Cs5NiO2(O2)2 (space group P1)
functional: r²SCAN+U
remark: the magnetic order is undecided
net spin moment: 0.1 Bohr magnetons per atom

trigonal HgTe₅ (space group #154)
functional: r²SCAN
shear modulus: 11 GPa
Young's modulus (Y): 26 GPa

tetragonal In₂GeAs (space group #115)
functional: r²SCAN
theoretical density: 5.46 g/cc
E_compound − E_competing phases: 127 meV/atom
cohesive energy of the solid: 2.96 eV per atom
density of states at the Fermi level: 0.29 per eV per atom

Be3P2 (space group I-42d), temperature: 300, bands: hse06, carriers: electrons, doping: 19
functional: AMSET without the carriers' screening of phonons (r²SCAN's bands fitted to HSE06's, with spin-orbit coupling)
AMSET thermopower at n = 10¹⁹ cm⁻³ and T = 300 K: -140 μV/K
n-type PF_max at 300 K calculated with AMSET: 6.0 μW/(cm K²)
n-type PF_max at 300 K (AMSET, best axis): 7.6 μW/(cm K²)
best-to-worst-axis S²σ ratio at 300 K from AMSET, at the electron concentration that maximizes the best-axis S²σ: 2.7
zT_max (n-type, 300 K, assumed κ_lat): 0.17

MgBeH4 (space group I41/amd), (100) surface
functional: r²SCAN+rVV10
surface energy: 0.5 J/m^2

hexagonal WSi₂ (112̄1) surface
functional: r²SCAN
surface energy: 2.0 J/m^2

rhombohedral MnNaTe₂ (space group #166)
functional: r²SCAN
bulk modulus B0: 35 GPa

hexagonal Co₃Ta (space group #194), double counting: fixed, bands: r2scan, kelvin: 600
functional: r²SCAN+DMFT at 600 K with a fixed double counting
resistivity change with the assumed scattering rate scaled by 0.1: 82 %